Task: estimate the DFT (r2SCAN) result for tetragonal Sr$_2$Au$_4$In$_3$Bi (P$\bar{4}$m2, no. 115).
Answer: states at Fermi level with spin-orbit coupling 0.44 per eV per atom